Simulation summary

compound & space group & case & theory & remark & ionization potential [eV] \\
\hline
Cd2OSe & Pnma & (100) surface, 12.0 Å film & HSE03 & - & 5.3 \\
silver gallium telluride (AgGaTe2) & #14 & (010) surface, film thickness 8.2 Å & r2SCAN & - & 5.4 \\
Ba2SeH2 & #164 & (10-11) surface, film thickness 6.9 Å & PBEsol & - & 3.5 \\
SnSi6C & #8 & (010) surface, film thickness 7.3 Å & HSE06 & - & 4.7 \\
ordered CdSe0.5Te0.5 & #129 & (100) surface, film thickness 8.3 Å & SCAN+rVV10 & - & 5.0 \\
HfTiNi2Si2 & R3m & (11-20) surface, 7.9 Å film & r2SCAN & - & 4.1 \\
sodium hexachloropalladate (Na2PdCl6) & - & sheet & PBEsol & - & 7.7 \\
RhPCl2 & #156 & sheet, thickness of 2 layers & r2SCAN+rVV10 & doubtful & 7.4 \\
CsPb2Cl5 & #71 & (100) surface, film thickness 8.7 Å & r2SCAN+rVV10 & - & 6.6 \\
Cd2Zn3S4Se & I-4m2 & (100) surface, 7.9 Å film & HSE06 & - & 6.5 \\
RbAg2Cl3 & - & (010) film, about 8 Å thick (on the ordered crystal's own axes), with Cu for the outermost Ag & HSE06 & - & 5.4 \\
RbLi2F3 & #139 & (100) surface, film thickness 5.8 Å & WC & - & 6.6 \\
Ga4NP2Sb & #156 & (11-20) surface, film thickness 3.8 Å & r2SCAN+D3(BJ)-ATM & - & 5.7 \\
Ga4AlP4As & #119 & (100) surface, film thickness 3.9 Å & r2SCAN & - & 5.6 \\
ZnPS3 & #148 & sheet, 1 ML & BEEF-vdW & - & 6.5 \\
CaZn2Sb2 & P-3m1 & (10-11) surface, 6.8 Å film & r2SCAN & - & 4.3 \\
Si & C2/m & (100) surface, 12.0 Å film, hydrogen-capped & LDA & - & 4.8 \\
RbMgBi & #129 & (100) surface, film thickness 9.9 Å & HSE06 & - & 3.5 \\
In4S2Se3Te & #6 & sheet, thickness of 2 layers & r2SCAN+D3(BJ) & doubtful & 6.1 \\
CsRhSe2 & #164 & (11-20) surface, film thickness 9.7 Å & vdW-DF2 & - & 3.5 \\
LaYCrN4 & #11 & (110) surface, film thickness 7.6 Å & OFR2 & - & 3.8 \\
MgZn5Se4Te2 & #157 & (10-10) surface, film thickness 12.4 Å & HISS & - & 6.5 \\
MgLa2O4 & Cmce & (110) surface, 5.0 Å film & LDA & - & 4.7 \\
pyrite-type sodium superoxide & - & (001) surface, film thickness 10.9 Å & PBEsol & - & 3.8 \\
SnGe4S2Se3 & R3m & (11-20) surface, 5.9 Å film & HSE06 & doubtful: the cells may differ in a second way, such as a distortion that only some of them made, so their differences needn't come from the stated change & 4.8 \\
Ag2GaBS4 & #82 & (100) surface, film thickness 13.7 Å & r2SCAN+rVV10 & - & 5.9 \\
InAlPSb & #160 & (11-20) surface, film thickness 4.2 Å & PBEsol & - & 5.3 \\
InGaAlAs3 & #156 & (11-20) surface, film thickness 8.2 Å & HSE06 & - & 5.5 \\
HgZnTe2 & Pna21 & (100) surface, 11.5 Å film & PBEsol & - & 5.0 \\
Sn2HfF8 & - & sheet & BLYP & - & 6.3 \\
TaMo3ReS10 & #8 & sheet, thickness of 2 layers & r2SCAN+D3(BJ) & doubtful & 5.2 \\
thulium vanadate (TmVO4) & #141 & (100) surface, film thickness 3.5 Å & HSE06 & - & 8.1 \\